PET-MAD-S 1.6+D3(BJ) (machine-learned potential) run on CsKGeF₆ [P3m1, #156] (remark: doubtful: the cell and its end members may not have kept one structure) finished: energy of mixing ΔE_mix (reference states: K₂GeF₆ and Cs₂GeF₆, both in space group P-3) = 24.53 meV/atom